Calculated properties

[r2SCAN+D3(BJ)] Hf3VS4Se4 (#6), P dopant on a Se site (site 3 of 4), 12.5% P doping: density of states N(E) averaged over approximately E_F ± 0.4 eV = 0.203 states/eV per atom, degree of spin polarisation around E_F = 61.04 %, total magnetization of the cell = 1.068 μ_B, largest local spin magnetic moment μ_spin = 0.909 μ_B
[r²SCAN] CsLiHgF6 (#149), neutral H in an interstitial position, periodic cell with 27 atoms (remark: doubtful: the cells may differ in a second way, such as a distortion that only some of them made, so their differences needn't come from the stated change): density of states N(E) averaged over approximately E_F ± 0.4 eV = 0.405 states/eV per atom
[r²SCAN] Ta4Ir5Zn (P4/mmm), neutral Zn vacancy, 40-atom cell: density of states N(E) averaged over approximately E_F ± 0.4 eV = 0.725 states/eV per atom
[r²SCAN] IrAl3 (#194), Cd dopant on an Ir site, 12.5% Cd doping: density of states N(E) averaged over approximately E_F ± 0.4 eV = 0.265 states/eV per atom
[HSEsol] In8N3As5 (#119): density of states N(E) averaged over approximately E_F ± 0.4 eV = 0.141 states/eV per atom
[GGA-PBEsol] Ba2Au (#139), Sr dopant on a Ba site, sublattice concentration 1/18: density of states N(E) averaged over approximately E_F ± 0.4 eV = 0.877 states/eV per atom
[r²SCAN] Hf2Ti2CN3 (#123), neutral antisite Hf on the Ti sublattice, periodic cell with 32 atoms: density of states N(E) averaged over approximately E_F ± 0.4 eV = 0.340 states/eV per atom
[r²SCAN] YFe6Si6 (P6/mmm), Ga substituting for Si (site 2 of 3), 1 in 18: density of states N(E) averaged over approximately E_F ± 0.4 eV = 0.459 states/eV per atom, degree of spin polarisation around E_F = -12.75 %, total magnetization of the cell = 36.47 μ_B, largest local spin magnetic moment μ_spin = 2.266 μ_B
[MGGAC] A15 Nb3Si: density of states N(E) averaged over approximately E_F ± 0.4 eV = 1.045 states/eV per atom
[BEEF-vdW] Cu2ZrTe3 (C2/m): density of states N(E) averaged over approximately E_F ± 0.4 eV = 0.126 states/eV per atom
[GGA-PBEsol] ZrTi5Ge3 (#38): density of states N(E) averaged over approximately E_F ± 0.4 eV = 0.753 states/eV per atom, mixing energy relative to Zr2Ge and Ti2Ge in the P-62m structure = 64.11 meV per atom
[r²SCAN] 1T-NbSe2 (#164): density of states N(E) averaged over approximately E_F ± 0.4 eV = 0.530 states/eV per atom
[HSE] WMo8Pt3 (#10), neutral antisite Pt on the Mo sublattice (site 4 of 5), periodic cell with 24 atoms: density of states N(E) averaged over approximately E_F ± 0.4 eV = 0.614 states/eV per atom
[TPSS] TaRhSi (#62), Ag dopant on a Rh site, 25% Ag doping: density of states N(E) averaged over approximately E_F ± 0.4 eV = 0.456 states/eV per atom
[EV93] Pt2CuAl6 (Immm), neutral Al-on-Pt antisite, 36-atom cell: density of states N(E) averaged over approximately E_F ± 0.4 eV = 0.360 states/eV per atom
[HSE] Ti3Cu2Al (#123), neutral H in an interstitial position, periodic cell with 24 atoms: density of states N(E) averaged over approximately E_F ± 0.4 eV = 0.709 states/eV per atom
[r2SCAN+rVV10] YTi2Pd9 (#123), Cu dopant on a Pd site (site 4 of 4), sublattice concentration 1/18: density of states N(E) averaged over approximately E_F ± 0.4 eV = 0.255 states/eV per atom
[HSE12s] Cr3Si-type Mo3Pt, Co dopant on a Pt site, sublattice concentration 1/8: density of states N(E) averaged over approximately E_F ± 0.4 eV = 0.772 states/eV per atom, degree of spin polarisation around E_F = -1.00 %, total magnetization of the cell = 3.33 μ_B, largest local spin magnetic moment μ_spin = 2.567 μ_B
[WC] austenite (Fe), Co on a lattice site, 6.25% Co doping: density of states N(E) averaged over approximately E_F ± 0.4 eV = 1.400 states/eV per atom, degree of spin polarisation around E_F = -38.69 %, total magnetization of the cell = 39.87 μ_B, largest local spin magnetic moment μ_spin = 2.592 μ_B
[HSE] Nb3Mo4 (R-3), Ta substituting for Nb, 8.33% Ta: density of states N(E) averaged over approximately E_F ± 0.4 eV = 0.506 states/eV per atom
[HLE17] Ca4Au5Si3 (#8), neutral C in an interstitial position, periodic cell with 36 atoms: density of states N(E) averaged over approximately E_F ± 0.4 eV = 0.333 states/eV per atom
[HSE] MoIr7 (#225): density of states N(E) averaged over approximately E_F ± 0.4 eV = 0.562 states/eV per atom
[optPBE-vdW] Hf2TiN2 (#12): density of states N(E) averaged over approximately E_F ± 0.4 eV = 0.464 states/eV per atom
[rVV10] Sn3PtS5Te3 (#8), Al dopant on a Sn site (site 1 of 3), sublattice concentration 1/6: density of states N(E) averaged over approximately E_F ± 0.4 eV = 0.239 states/eV per atom